crystal  system  theory  remark  result
dried a-SiO₂ slab with a free OH coverage of 1.4 nm⁻² and strained Si exposed at the surface  surface Si atom (bonded to 4 O, and to N of the adsorbate; 1.5 Å below the adsorbate-free surface's top heavy atom) beside intact adsorbed benzotriazole, coverage = 0.69/nm2  HSE06 ΔSCF on r2SCAN+rVV10 geometries  its lab check passed, but had no case like this; one small patch, and a learned potential made the glass; the surface is metastable, as it has a lower form  core-level Si 2p3/2 binding energy (from the vacuum level of the adsorbate-free surface, calibrated to one measured line) 109.31 eV; core-level Si 2p3/2 binding-energy shift (relative to the substrate's own line) 0.46 eV
Si(100)-(2×1) with the dangling bond of every dimer atom saturated by one H  surface Si atom (bonded to 3 Si, and to C of the adsorbate; 0.6 Å below the adsorbate-free surface's top heavy atom; one of 2 alike) beside intact adsorbed CH2, coverage = 0.85/nm2  r2SCAN ΔSCF on r2SCAN+rVV10 geometries  at best metastable, as a reacted form is lower; a bond of the surface opens  core-level Si 2p3/2 binding energy (from the vacuum level of the adsorbate-free surface, calibrated to one measured line) 104.04 eV; core-level Si 2p3/2 binding-energy shift (relative to the substrate's own line) 0.19 eV; initial-state part of the Si 2p3/2 shift (relative to the substrate's own line) 0.06 eV; final-state (screening) part of the Si 2p3/2 shift (relative to the substrate's own line) 0.13 eV
clean NiSi(010) (Pnma setting, b the shortest axis)  surface Si atom (bonded to 4 Ni and Si, and to O of the adsorbate; 0.1 Å above the adsorbate-free surface's top heavy atom; one of 2 alike) beside reacted acetic acid (split into C2H3O (on Ni and Si) and OH (on Si)), coverage = 0.89/nm2  r2SCAN ΔSCF on r2SCAN+rVV10 geometries  its lab check passed, but had no case like this; the thin slab distorts; the surface is metastable, as it has a lower form; other products may be lower  core-level Si 2p3/2 binding energy (from the Fermi level, calibrated to one measured line) 99.74 eV; core-level Si 2p3/2 binding-energy shift (relative to the substrate's own line) 0.17 eV; initial-state part of the Si 2p3/2 shift (relative to the substrate's own line) -0.09 eV; final-state (screening) part of the Si 2p3/2 shift (relative to the substrate's own line) 0.26 eV
bare CoSi2(111), ending in a Si-Co-Si trilayer  surface Si atom (bonded to 3 Co and 2 Si, and to Cl and Hf of the adsorbate; level with the adsorbate-free surface's top heavy atom; one of 2 alike) beside intact adsorbed HfCl4, coverage 0.91 per nm²  RPBE ΔSCF on r2SCAN+rVV10 geometries  its lab check passed, but had no case like this; at best metastable, as a reacted form is lower  core-level Si 2p3/2 binding energy (from the Fermi level, calibrated to one measured line) 99.51 eV; core-level Si 2p3/2 binding-energy shift (relative to the substrate's own line) 0.01 eV
a-Al₂O₃ (7.2 F/nm²)  Si atom (bonded to H and 3 N) of intact adsorbed SiH(NMe2)3, coverage = 0.90/nm2  HSE06 ΔSCF on r2SCAN+rVV10 geometries  its lab check passed, but had no case like this; one small patch, and a learned potential made the glass; the surface is metastable, as it has a lower form  core-level Si 2p3/2 binding energy (from the vacuum level of the adsorbate-free surface, calibrated to one measured line) 107.75 eV
bare, unpassivated (001) surface of the C54 polymorph of TiSi₂  Si atom (bonded to 3 C and Cl) of intact adsorbed SiMe3Cl, coverage = 0.64/nm2  r2SCAN ΔSCF on r2SCAN+rVV10 geometries  its lab check passed, but had no case like this; the thin slab distorts; the surface is metastable, as it has a lower form; at best metastable, as a reacted form is lower  core-level Si 2p3/2 binding energy (from the Fermi level, calibrated to one measured line) 102.16 eV; core-level Si 2p3/2 binding-energy shift (relative to the substrate's own line) 3.19 eV; initial-state part of the Si 2p3/2 shift (relative to the substrate's own line) 1.74 eV; final-state (screening) part of the Si 2p3/2 shift (relative to the substrate's own line) 1.45 eV
pristine MgO(100)  Si atom (in H9NSi3; bonded to 3 H and N) of reacted trisilylamine (rearranged), coverage = 0.71/nm2  PBEsol ΔSCF on r2SCAN+rVV10 geometries  its lab check passed, but had no case like this; other products may be lower  core-level Si 2p3/2 binding energy (from the vacuum level of the adsorbate-free surface, calibrated to one measured line) 105.06 eV
amorphous Si3N4 with 4.3 NH2 and 4.3 NH per nm²  surface Si atom (bonded to 3 N, and to Br of the adsorbate; 1.3 Å below the adsorbate-free surface's top heavy atom) beside reacted HfBr4 (split into Br3Hf (on N) and Br (on Si)), coverage 0.86 per nm²  r2SCAN ΔSCF on r2SCAN+rVV10 geometries  its lab check passed, but had no case like this; one small patch, and a learned potential made the glass; the surface is metastable, as it has a lower form; other products may be lower  core-level Si 2p3/2 binding energy (from the vacuum level of the adsorbate-free surface, calibrated to one measured line) 105.81 eV; core-level Si 2p3/2 binding-energy shift (relative to the substrate's own line) 0.57 eV; initial-state part of the Si 2p3/2 shift (relative to the substrate's own line) 0.44 eV; final-state (screening) part of the Si 2p3/2 shift (relative to the substrate's own line) 0.13 eV
Ir(111)-(2×2)-O (θ = 1/4, fcc sites)  Si atom (bonded to 2 H, and to O and Ir of the surface) of intact adsorbed SiH2, coverage = 0.98/nm2  r2SCAN ΔSCF on r2SCAN+rVV10 geometries  its lab check passed, but had no case like this; at best metastable, as a reacted form is lower; a bond of the surface opens  core-level Si 2p3/2 binding energy (from the Fermi level, calibrated to one measured line) 99.44 eV
bare TiN(100)  Si atom (bonded to N and 3 C) of intact adsorbed SiMe3(NMe2), coverage 0.86 per nm²  PBEsol ΔSCF on r2SCAN+rVV10 geometries  its lab check passed, but had no case like this; the hole is probably overscreened in this small cell  core-level Si 2p3/2 binding energy (from the Fermi level, calibrated to one measured line) 102.33 eV
clean Mo(110)  Si atom (bonded to C and 3 Cl) of intact adsorbed Si(nPr)Cl3, coverage = 0.89/nm2  PBEsol ΔSCF on r2SCAN+rVV10 geometries  its lab check passed, but had no case like this; at best metastable, as a reacted form is lower  core-level Si 2p3/2 binding energy (from the Fermi level, calibrated to one measured line) 102.65 eV
Ru(0001), with a quarter layer of O in hcp hollows (2×2)  Si atom (bonded to 3 C and Cl) of intact adsorbed SiMe3Cl, coverage 0.99 per nm²  RPBE ΔSCF on r2SCAN+rVV10 geometries  its lab check passed, but had no case like this; at best metastable, as a reacted form is lower  core-level Si 2p3/2 binding energy (from the Fermi level, calibrated to one measured line) 101.16 eV
AlN(101̄0) fully covered with Al-OH and N-H groups (one OH per top Al, one H per top N)  Si atom (in Cl3Si; bonded to 3 Cl, and to O of the surface) of reacted SiCl4 (split into Cl3Si (on O) and Cl (with no bond to the surface)), coverage = 1.08/nm2  HSE06 ΔSCF on r2SCAN+rVV10 geometries  its lab check passed, but had no case like this; the surface is metastable, as it has a lower form; other products may be lower  core-level Si 2p3/2 binding energy (from the vacuum level of the adsorbate-free surface, calibrated to one measured line) 107.86 eV